First-principles data

r2SCAN+rVV10 predicts that tantalum-site tungsten in Li2NbO6Ta (R3) (sublattice concentration 1/4) (remark: doubtful) has a net magnetic moment of the simulation cell (spin only) of 0.333 Bohr magnetons and a max. atomic spin moment ms of 0.190 Bohr magnetons. WC predicts that a neutral hydrogen interstitial defect in CdMnSe2 (Cm) (32-atom host supercell) has a net magnetic moment of the simulation cell (spin only) of 1 Bohr magnetons and a max. atomic spin moment ms of 4.566 Bohr magnetons.